Calculated properties

formula; symmetry; case; method; remark; surface energy [J/m²]; lab value
V2CoPd; P4/mmm; (110) slab, 7.4 Å thick layer; SevenNet-l3i5 (machine-learned potential); -; 2.38; -
Zr2IrP; P21/m; (010) slab, 5.7 Å thick layer; SG4; doubtful: it includes the strain energy of another functional's geometry; 2.12; -
Pt3PdNi4; P4mm; (110) slab, 7.6 Å thick layer; DFT-PBEsol; -; 2.34; -
manganese diantimonide; Pa-3; (111) slab, 11.2 Å thick layer; DFT-HSE06; doubtful: it includes the strain energy of another functional's geometry; 0.57; -
KAgF5; C2/m; (100) slab, 4.2 Å thick layer; DFT-PBEsol; -; 0.08; -
Ti2Ni2AlBi; I-42d; (110) slab, 8.3 Å thick layer; SOGGA; -; 1.95; -
Ca2MgO3; Immm; (100) surface, 9.7 Å film; r²SCAN+D3(BJ); -; 2.02; -
AuCu4; Immm; (010) slab, 5.3 Å thick layer; DFT-PBEsol; -; 1.66; Cu0.8Au0.2 (alloy): mean surface energy = 1.16 J/m² (1123 K)
Sc4CoPd2Zn; R-3m; (10-10) slab, 5.3 Å thick layer; mBEEF; doubtful: it includes the strain energy of another functional's geometry; 1.48; -
Ag4CuAl3; P2/m; (110) surface, 9.8 Å film; r²SCAN+D4+SOC; doubtful: it includes the strain energy of another functional's geometry; 1.07; -
Fe4Pt5Ni4; I4/m; (101) slab, 10.3 Å thick layer; PET-OMat-S (machine-learned potential); -; 2.36; -
CoPtCu2; P4mm; (110) slab, 3.8 Å thick layer; PBEsol+SOC; -; 2.17; -